amorphous HfO2 surface at a coverage of 6.7 F atoms per nm², surface Hf atom (bonded to 3 O and 3 F, and to F of the adsorbate; 2.7 Å below the adsorbate-free surface's top heavy atom) beside intact adsorbed HF, surface concentration Γ = 0.84 nm⁻²; PBEsol ΔSCF on r2SCAN+rVV10 geometries (remark: its lab check passed, but had no case like this; one small patch, and a learned potential made the glass; the surface is metastable, as it has a lower form; at best metastable, as a reacted form is lower; a bond of the surface opens; less sure for a transition metal in a compound); Hf 4f7/2 BE shift from the substrate signal: 0.76 eV
alpha-quartz silicon(IV) oxide, (As(Si)–Ga(Si)) defect complex, charge +1, spin 1/2, about C1 symmetry, nucleus: O with 1 Si at 1.60 Å and 1 Ga at 1.75 Å, 3.01 Å from the atom with the most spin; DD-PBE0 on HSE06 geometries (remark: HSE06, which gave the structure, may spread the hole too far); isotropic hyperfine parameter a for ¹⁷O: -0.64 MHz; uniaxial hyperfine constant b of the oxygen-17 nucleus (A∥ = a + 2b): -2.64 MHz; CQ(¹⁷O): -5.60 MHz; Voronoi atomic spin population ρ: 0.012 electrons